According to RPBE, isolated Ta(ads) at step B (triangular microfacet) of Ru(0001) (remark: the same calculation in r2SCAN+rVV10 missed its lab check on metal adatoms) has an adsorption energy at the step foot, relative to the free atom (negative = bound) of -7.656 eV.

At the r2SCAN+rVV10 level, a lone aluminum adatom at an A step on Al(111) whose edge has antimony in every second site (remark: this method missed its lab check on metal adatoms; the adatom is metastable, as it's lower once it enters or rearranges the surface; the added element's arrangement is assumed) shows an adsorption energy at the step foot, relative to the free atom (negative = bound) of -3.344 eV.